Simulation summary

orthorhombic Y2HfS5 (Pnma) / r2SCAN+rVV10 / E_form -2.21 eV/atom